{"compound": "Au₅Si₃", "space_group": "Pnc2", "method": "DFT-r2SCAN", "formation enthalpy [eV per atom]": 0.02}
{"compound": "PdAu4Be5", "space_group": "P4/mmm", "method": "DFT-r2SCAN", "formation enthalpy [eV per atom]": -0.19}
{"compound": "OsPtRe₆", "space_group": "P-6m2", "method": "DFT-r2SCAN", "formation enthalpy [eV per atom]": -0.14}
{"compound": "corundum-type Ir₂O₃", "system": "spin-unpolarized", "method": "DFT-r2SCAN", "formation enthalpy [eV per atom]": -0.49}
{"compound": "NaAlTe2", "space_group": "Ibam", "method": "r2SCAN+rVV10", "formation enthalpy [eV per atom]": -0.81}
{"compound": "AsAuC₄Si₃", "space_group": "P3m1", "method": "DFT-r2SCAN", "formation enthalpy [eV per atom]": 0.01}
{"compound": "Mo₂O₇Si₂", "space_group": "P2₁/c", "method": "r2SCAN+U", "formation enthalpy [eV per atom]": -2.56}
{"compound": "half-Heusler NbRuSb", "space_group": "F-43m", "method": "DFT-r2SCAN", "formation enthalpy [eV per atom]": -0.53}
{"compound": "CdSb₂", "space_group": "P4₁2₁2", "method": "r2SCAN+rVV10", "formation enthalpy [eV per atom]": -0.02}
{"compound": "Cu₃LaO₆Sr₂", "space_group": "Cmcm", "method": "DFT-r2SCAN", "formation enthalpy [eV per atom]": -2.05}
{"compound": "BrMoNaO₆", "space_group": "P2₁2₁2", "method": "r2SCAN+rVV10", "formation enthalpy [eV per atom]": -1.18}
{"compound": "CdMgTe₄", "space_group": "R-3", "method": "r2SCAN+rVV10", "formation enthalpy [eV per atom]": -0.51}
{"compound": "O₅V₂", "space_group": "P2₁/m", "method": "r2SCAN+U", "formation enthalpy [eV per atom]": -2.26, "expt.": "O5V2 (Pmmn): formation enthalpy -1600 kJ/mol, or -2.3 eV/atom (298 K)"}
{"compound": "Cd2InAsS2", "space_group": "Cmc21", "method": "DFT-HSE06", "formation enthalpy [eV per atom]": -0.61}
{"compound": "As₃CdGa₃S₂Zn", "space_group": "Cmc2₁", "method": "DFT-r2SCAN", "formation enthalpy [eV per atom]": -0.61}
{"compound": "B₇C₅Li₆", "space_group": "P-62m", "method": "DFT-PBEsol", "formation enthalpy [eV per atom]": -0.29}
{"compound": "AsInSe₃", "space_group": "Pnma", "method": "r2SCAN+rVV10", "formation enthalpy [eV per atom]": -0.35}
{"compound": "Ga₄Se₄Si", "space_group": "I-4", "method": "DFT-HSE06", "formation enthalpy [eV per atom]": -0.57}
{"compound": "C₂MgRe", "space_group": "P6₃/mmc", "method": "DFT-r2SCAN", "formation enthalpy [eV per atom]": 0.29}
{"compound": "N₂NbZr", "space_group": "R-3m", "method": "DFT-r2SCAN", "formation enthalpy [eV per atom]": -1.54}
{"compound": "NbReTe", "space_group": "F-43m", "method": "DFT-r2SCAN", "formation enthalpy [eV per atom]": 0.01}
{"compound": "As₂GeZn", "space_group": "Pbam", "method": "r2SCAN+rVV10", "formation enthalpy [eV per atom]": -0.14, "expt.": "As2GeZn (I-42d): formation enthalpy -0.19 eV/atom"}
{"compound": "LiLuNi2Zn2", "space_group": "Cmmm", "method": "DFT-r2SCAN", "formation enthalpy [eV per atom]": -0.29}
{"compound": "AlAuSnTe₄", "space_group": "C2", "method": "HSE06+D3", "formation enthalpy [eV per atom]": -0.20}
{"compound": "Be₄MgS₁₀Zn₅", "space_group": "Cm", "method": "DFT-r2SCAN", "formation enthalpy [eV per atom]": -1.11}
{"compound": "Nb2VBi", "space_group": "P42/mmc", "method": "DFT-r2SCAN", "formation enthalpy [eV per atom]": 0.05}
{"compound": "Bi₅Li₃NiSr", "space_group": "P4/nmm", "method": "r2SCAN+rVV10", "formation enthalpy [eV per atom]": -0.33}
{"compound": "Cs2ZrTe3", "space_group": "P21/c", "method": "DFT-r2SCAN", "formation enthalpy [eV per atom]": -1.27}
{"compound": "O₃Pb₂Zn", "space_group": "Cmc2₁", "method": "DFT-HSE06", "formation enthalpy [eV per atom]": -1.18}
{"compound": "LiHoSe2", "space_group": "R-3m", "method": "r2SCAN+rVV10", "formation enthalpy [eV per atom]": -1.96}
{"compound": "CuNiO₂", "space_group": "Cmmm", "method": "r2SCAN+U", "formation enthalpy [eV per atom]": -0.92}
{"compound": "SnTaS2", "space_group": "P63/mmc", "method": "DFT-r2SCAN", "formation enthalpy [eV per atom]": -0.94}